Calculated properties

Formula	Space group	Theory	ΔE$_{f}$ [eV/atom]	measured
InGaTe2	P63mc	r²SCAN	-0.44	-
SiN$_{2}$	P$\bar{6}$m2	r²SCAN	0.02	-
CaAgCdO$_{3}$	P$\bar{1}$	r²SCAN	-1.52	-
L10 PtHg	-	r²SCAN	-0.01	-
CsTbO$_{2}$	P6$_{3}$/mmc	r2SCAN+rVV10	-2.98	-
LaTeS	P4/nmm	r²SCAN	-1.87	-
AgRh2Ir3Sb4Te8	P-3	r2SCAN+rVV10	-0.37	-
ThZr$_{5}$Ge$_{2}$O$_{16}$	P$\bar{4}$2m	r²SCAN	-3.30	-
IO$_{2}$F	Pca2$_{1}$	r2SCAN+D4	-0.71	-
Nb6V3O11	P-3m1	r2SCAN+U	-2.42	-
CsSiAsTe	P$\bar{4}$3m	r²SCAN	-0.54	-
CsMgH$_{3}$	R$\bar{3}$m	r²SCAN	-0.34	-
NF$_{3}$	R3c	r2SCAN+rVV10	-0.56	-
In$_{4}$GeS$_{8}$	F$\bar{4}$3m	r2SCAN+rVV10	-0.57	-
CoCr(BO$_{3}$)$_{2}$	R$\bar{3}$	r2SCAN+U	-2.22	-
Ga5AsN6	Cmc21	r2SCAN+rVV10	-0.51	-
BaIr$_{2}$Sn$_{2}$	P4/nmm	r²SCAN	-0.48	-
PdGe2O6	P-31m	r²SCAN	-1.26	-
SiO2	C2/c	r²SCAN	-2.99	SiO2 (alpha, P3121): formation enthalpy = -910.94 kJ/mol, or -3.1471 eV/atom (298 K)
Rb3Mo2N5	R-3c	HSE06	-0.34	-
CuInGe2N4	I-4	r2SCAN+rVV10	-0.13	-
Cs$_{3}$Bi$_{2}$NbV$_{2}$O$_{12}$	C2/c	r²SCAN	-2.27	-
V$_{3}$(O$_{2}$)F$_{13}$	C2	r2SCAN+U+rVV10	-2.53	-
YSnGe	Cmcm	rev-vdW-DF2	-0.69	-